Compound, Symmetry, Case, Method, Remark, Result
MgZnSe2, No. 115, "Ru atom occupying a Zn lattice site (RuZn), ordered alloy", DD-RSH-CAM, less sure for a partly filled d or f shell, E(2+/+) - E_VBM 0.31 eV; E_CBM - E(2+/+) 3.44 eV; E(+/0) - E_VBM 1.05 eV; E_CBM - E(+/0) 2.70 eV; E(0/-) - E_VBM 2.82 eV; E_CBM - E(0/-) 0.93 eV
V_O+H complex in a-InNbO with In:Nb = 5:1, -, "charge 0, H coordinated by 2 In (1.84 Å, 1.93 Å), nearest-neighbour O of H at 2.51 Å", DFT-r2SCAN, a learned potential made the glass, net Bader charge of H -0.43 e
2H-WSe2, -, "Nb–O defect pair (NbW–OSe), 2H polytype, at the measured lattice, charge -1, Cs symmetry, local vibrational mode: the highest of 5", DFT-r2SCAN, -, harmonic vibrational wavenumber 524 1/cm; harmonic wavenumber after ¹⁶O → ¹⁸O isotopic substitution of the defect's oxygen 496 1/cm
theta-Al2O3, -, "Mg–Mg defect pair (MgAl–MgAl), charge +1, spin 3/2, on the Al site with 4 O at a mean 1.77 Å and the Al site with 6 O at a mean 1.93 Å, about C1 symmetry, nucleus: Al with 6 O at 1.88 to 1.93 Å, 1.88 Å from the atom with the most spin", r²SCAN on HSE06 geometries, the isotropic part lacks core polarization, isotropic component of the aluminum-27 hyperfine interaction -6.66 MHz; b(²⁷Al) = (A∥ − A_iso)/2 0.35 MHz
Au, No. 225, Au-site Co at the energy barrier top for 1/6[11-2] shear on (111), RPBE on r²SCAN geometries, not checked against measurements, "segregation energy at the site closest to the fault plane (negative = bound) 0.056 eV; ΔE_seg (most favorable site near the fault, negative = segregation favored) 0.002 eV"
InGaZnO4 in the amorphous state, -, "reaction In-O + H2 → In-H + H-O of one molecule with one In-O bond, at one 2.2 Å bond picked for a low transition state, with the attacked In bonded to 5 O, and the leaving O to 2 Zn and 2 In at angles of 103°, 104° and 105° to the bond, in the product", r²SCAN+rVV10, a learned potential made the glass; other bonds change too; reducing the cations instead may be far more favourable, QTAIM charge of the attacked In center 1.80 e; q_Bader(leaving O) -1.27 e; Bader effective charge of the attacking H atom from the molecule -0.41 e; Bader charge q(H) of the transferred atom 0.62 e
Ni(PF3)3* on Al-terminated Ni2Al3(10-11), -, -, RPBE//rev-vdW-DF2, "the same calculation in rev-vdW-DF2 missed its lab check; some starts fell apart, so it may be short-lived", "energy of formation from Ni(s), HF(g), PH3(g) and H2(g) -4.74 eV"
amorphous In-Ga-O with In:Ga = 2:1, -, "Ga atom (bonded to 5 O; 3.74 Å from the defect) at interstitial H (charge +1; as a hydroxyl; nearest metals In at 2.5 Å, In at 2.5 Å, In at 2.8 Å, In at 3.0 Å and In at 3.1 Å)", DFT-r2SCAN, "not checked against measurements; a learned potential made the glass; without the cell's charged background, about 0.2 eV higher per unit of positive charge; with the core hole its sign may differ", "ΔEB(Ga 1s, initial state) with respect to the pristine-film Ga average 0.38 eV; initial-state ΔBE(Ga 1s) vs. the same atom without the defect 0.10 eV"
gaseous Mo(CO)(CNMe), -, name: carbonyl(methyl isocyanide)molybdenum, binary-encounter-Bethe (BEB) theory on G0W0 levels//ωB97X-D3(BJ), not checked against measurements; a ground state's spin is unsure, Maxwellian-averaged ionization rate coefficient at an electron temperature of 2 eV 2.4e-15 m³/s; Maxwellian-averaged ionization rate coefficient at an electron temperature of 3 eV 1.1e-14 m³/s; Maxwellian-averaged ionization rate coefficient at an electron temperature of 5 eV 4.4e-14 m³/s; Maxwellian-averaged ionization rate coefficient at an electron temperature of 10 eV 1.7e-13 m³/s
reaction Ir(cod)(Cp)* → Ir(cyclo[CCHCHCHCH])(cod)* + H* on Ir(211) precovered with 7.7 O per nm², -, "1.82 nm² cell, cod: 1,5-cyclooctadiene", optB88-vdW//rev-vdW-DF2, "the same calculation in rev-vdW-DF2 missed its lab check on clean surfaces' barriers; the barrier may be too low, as DFT didn't follow the whole path; any barrier to entering the layer is left out", "transition-state level on the energy profile, with the gas-phase reactant as zero -1.54 eV"
surface reaction CH3OH_ads → CH2OH_ads + H_ads on Ru(0001) with 2.9 × 10¹⁴ cm⁻² of preadsorbed CH2CHCH2, -, simulation cell of 1.02 nm² in the surface plane, r²SCAN+rVV10//rev-vdW-DF2, the same calculation in rev-vdW-DF2 missed its lab check on clean surfaces' barriers, activation barrier relative to the adsorbed reactant 0.72 eV; reverse reaction barrier with respect to separately adsorbed products 1.20 eV
"SiI2(ads) → SiI(ads) + I(ads) on TaSi2(10-12) (Si termination, Si precoverage 15.7 nm⁻²)", -, simulation cell of 1.53 nm² in the surface plane, harmonic transition-state theory on optB88-vdW//rev-vdW-DF2, "the same calculation in rev-vdW-DF2 missed its lab check on clean surfaces' barriers; the barrier may be too high, as the path starts above the reactants' lowest state; counts from the reactant's rearranged layer; the top may be too high, as its layer is in a higher form than the reactant's; the layer is metastable", log10 of the reactive sticking coefficient at 300 °C 0.0